Simulation summary

Crystal & Symmetry & Case & Theory & Remark & Result \\
\hline
InGaZnO4 & P2/m & hafnium incorporated on the indium sublattice paired with a native oxygen interstitial, Ga and Zn ordered in rows, charge 0, spin 1/2, on the In site with 6 O at a mean 2.19 Å, about Cs symmetry & HSE06 hybrid DFT & this charge is never the stable one & total spin-up minus spin-down population of the Ga atoms 0.00 electrons; total spin-up minus spin-down population of the Hf atoms -0.02 electrons; total spin-up minus spin-down population of the In atoms -0.01 electrons; total spin-up minus spin-down population of the O atoms 1.03 electrons; total spin-up minus spin-down population of the Zn atoms -0.01 electrons \\
wurtzite GaN & P63mc & gallium-on-nitrogen antisite, charge +1, spin 3/2, about C3v symmetry & r2SCAN on HSE06 geometries & - & total spin-up minus spin-down population of the Ga atoms 1.92 electrons; total spin-up minus spin-down population of the N atoms 1.08 electrons \\